## monoclinic AlAs2Ga4InP4 in No. 8, (0 1 0)-oriented surface, 11.9-Å-thick slab
DFT-PBEsol results
ionization potential: 5.22 eV

## Pt2GeSi in P21/m, (010) surface, 3.6 Å film
DFT-PBEsol results
remark: doubtful
D(EF): 0.754 states/eV per atom